| formula | symmetry | system | method | remark | result |
|---|---|---|---|---|---|
| Nb diffusion along the [12̄10] symmetric tilt boundary with a (101̄1) boundary plane in hcp Ru | - | - | DFT-r2SCAN | this method missed its lab check | segregation energy from its most stable site in bulk Ru (negative if bound) -0.40 eV |
| hexagonal gallium mononitride (GaN) | P6₃mc | cleavage along a (101̄0) plane decorated with H interstitials, wurtzite structure, 6.04 H per nm² or 1 per primitive cell of the plane, neutral cell, cut between atomic planes 1.84 Å apart, with Ga and N outermost on both sides, with H in the crystal before cleaving | DFT-r2SCAN | on a k-mesh that may miss the band edges | computed band gap (with any defect levels) 0.00 eV |